Computed values

| crystal | symmetry | theory | result |
|---|---|---|---|
| SnSi₃O₈ | C2/m | revPBE | calculated bandgap 3.44 eV |
| LaO (lanthanum monoxide) | Fm-3m | DFT-PBEsol | cell volume per atom 16.5 A^3/atom |